Computed values

Pd<sub>6</sub>ThO<sub>8</sub> (Fm-3m, No. 225), temperature: 300 by r²SCAN -> lattice thermal conductivity in its best direction at 300 K by the Boltzmann equation in r2SCAN 32.92 W/(m K), mean lattice thermal conductivity with one isotope of each element at 300 K by the Boltzmann equation in r2SCAN 36.61 W/(m K), share of the heat-carrying phonons' scattering that is by four-phonon collisions at 300 K by the Boltzmann equation in r2SCAN 5.3 %, free path beyond which half of the heat is carried at 300 K by the Boltzmann equation in r2SCAN 196.2 nm, lattice thermal conductivity along a at 300 K by the Boltzmann equation in r2SCAN 32.92 W/(m K), lattice thermal conductivity along b at 300 K by the Boltzmann equation in r2SCAN 32.92 W/(m K)
MgGa2SiN4 (I-42m) by r²SCAN -> lattice thermal conductivity in its best direction at 300 K by the Boltzmann equation in r2SCAN 88.98 W/(m K)